* orthorhombic CuSbS in No. 62: r²SCAN+D3(BJ) formation energy per atom -0.22 eV/atom
* Cd4Zn3Se2Te5 in R3m, neutral Cd vacancy (next to 4 Te), 42-atom cell, from the pure elements: PET-OMat-S+D3(BJ) (machine-learned potential) formation enthalpy 1.60 eV
* BaLa2Se3 in P-3m1, (10-10) surface, 3.8 Å film: AM05 work function 1.95 eV
* monoclinic manganese rhenium oxide (Mn3ReO6) in No. 14, (010) face, 7.8-Å-thick slab: r²SCAN+rVV10 (remark: not the ground state; doubtful: it includes the strain energy of another functional's geometry) E_surf 1.26 J m⁻²
* BaVNiP2 in I-4m2, (100) surface, 5.8 Å film: HSE06 hybrid DFT (remark: doubtful: the cells may differ in a second way, such as a distortion that only some of them made, so their differences needn't come from the stated change) work function 3.51 eV
* hexagonal AuMn4SiC2 in No. 187, neutral silicon-on-gold antisite defect (Si_{Au}), 32-atom supercell, elemental reference states: HSE06 hybrid DFT (remark: doubtful: it includes the strain energy of another functional's geometry) formation enthalpy 0.30 eV
* rhombohedral Sc2Rh4ZnSn intermetallic in No. 166: DFT (PBEsol) formation energy per atom -0.87 eV/atom
* tetragonal MnCoNi2 intermetallic in No. 139, (100) face, 3.5-Å-thick slab: MEAM (force field) E_surf 1.86 J m⁻²
* Zr4Ag3AuZn8 in Imm2: r2SCAN meta-GGA density of electronic states g(E) within roughly 0.4 eV on either side of the Fermi level 0.465 states/eV per atom, alloy formation enthalpy from the Cmcm parent compounds ZrAuZn2 and ZrAgZn2 1.482 meV/atom
* orthorhombic HgCs2ClBr3(100) surface in No. 71, 8.2-Å-thick slab: HSE06 hybrid DFT theoretical minimum direct band gap 3.120 eV
* Hg7SeTe6 in Cm: vdW-DF3-opt2 theoretical HOMO-LUMO gap 0.000 eV
* rock salt hafnium nitride in No. 225, cobalt-on-hafnium substitution (Co_{Hf}), 1/16 substitution: r2SCAN meta-GGA (remark: doubtful: a missing or small moment may come from starting with too little spin, or none) density of electronic states g(E) within roughly 0.4 eV on either side of the Fermi level 0.429 states/eV per atom
* monoclinic VHfS2Se2 in No. 6: vdW-DF2 density of electronic states g(E) within roughly 0.2 eV on either side of the Fermi level 0.434 states/eV per atom, spin polarization ratio near the Fermi energy 82.70 %, largest on-site spin moment 1.149 Bohr magnetons
* monoclinic SrV2O6 (strontium metavanadate) in No. 15, (001) face, 11.2-Å-thick slab: PBEsol+U theoretical band gap Eg 2.88 eV
* monoclinic strontium platinum iodide (Sr2PtI) in No. 11, (100) face, 12.3-Å-thick slab: TM (remark: doubtful: it includes the strain energy of another functional's geometry) E_surf 0.40 J m⁻²
* TiMoC, (110) film, about 8 Å thick, with Zr for the outermost Ti: DFT (PBEsol) average nearest-neighbor distance 2.053 Å, thickness d from the bottommost to the topmost atom 6.405 Å, substituent–host NN distance in the slab 2.132 Å
* trigonal Ti3S5Te in No. 157: rev-vdW-DF2 volume 20.4 Å³ per atom
* KRbCd2Ir2Cl12 in C2: PET-OMAD-S (machine-learned potential) Voigt–Reuss–Hill shear modulus 7.01 GPa, VRH Young's modulus 18.60 GPa, maximum zone-centre phonon frequency ω_max of the modelled cell 328.4 cm-1, alloy formation enthalpy from the P312 parent compounds RbCdIrCl6 and KCdIrCl6 0.957 meV/atom, Hill-averaged Poisson ratio 0.326, polycrystalline longitudinal sound velocity 2.686 km s⁻¹
* WAs2 in C2/m, N substituting for As (6-fold site), 1 in 24: HSE06 hybrid DFT density of electronic states g(E) within roughly 0.4 eV on either side of the Fermi level 0.292 states/eV per atom
* monoclinic Ca3Pt7Cu2 intermetallic in No. 12, neutral calcium vacancy (V_{Ca}) (16-fold site), 36 atoms/cell: r2SCAN meta-GGA mean outward displacement of first-shell atoms from the defect site -0.049 Å, displacement d_max of the most displaced host atom 0.308 Å
* URuAl in P-62m, neutral Al-on-Ru antisite (next to 6 Al and 3 U), 27-atom cell: r2SCAN meta-GGA density of electronic states g(E) within roughly 0.4 eV on either side of the Fermi level 1.071 states/eV per atom, spin polarization ratio near the Fermi energy 38.63 %, M_tot per cell 19.01 Bohr magnetons, largest on-site spin moment 2.198 Bohr magnetons
* tetragonal MgZr2In intermetallic in No. 123, zinc-on-magnesium substitution (Zn_{Mg}), 1/8 substitution: HSE06 hybrid DFT density of electronic states g(E) within roughly 0.4 eV on either side of the Fermi level 0.663 states/eV per atom
* La2PbI2 in P-3m1, sheet, 1 layer: HLE17 electron affinity 5.13 eV
* monoclinic Te2SeSO8 in No. 8: HSE06 hybrid DFT volume 15.6 Å³ per atom